DFT results

Within r²SCAN, LaTiBO5 (P31) is found to have a computed Eg (direct) of 3.65 eV.

Within HSE, AuNaH2 (R-3m, no. 166) is found to have a computed Eg (direct) of 2.74 eV.

boron selenide (Pnma, no. 62) was studied in HSE, where its computed Eg (direct) equals 2.77 eV.

elpasolite BiKRb2F6 was studied in HSE, where its computed Eg (direct) equals 6.21 eV.

KWSbO6 (P-1) was studied in HSE, where its computed Eg (direct) equals 4.13 eV.

LuBi3O4Se2 (Cm) was studied in HSE06+D3, where its computed Eg (direct) equals 2.31 eV and its ρ equals 9.91 g/cc.

AgReO4 (I41/amd) was studied in HSE, where its computed Eg (direct) equals 4.38 eV.

Within HSEsol, alpha-magnesium sesquicarbide is found to have a computed Eg (direct) of 3.51 eV, a ρ of 2.28 g/cc and a formation energy with respect to competing phases of 171 meV/atom. Measurements on Mg2C3 (Pnnm) find a density of 2.204 g/cm³ (X-ray).